Computed values

r2SCAN+rVV10, from the Fermi surface predicts that orthorhombic Ca3Ge3H2 in Cmcm has a ⟨ħω_p⟩ of 3.11 eV.
r2SCAN meta-GGA gives rhombohedral gold tin antimonide (AuSnSb8) in R-3m an average volume per atom of 27.9 Å^3/atom.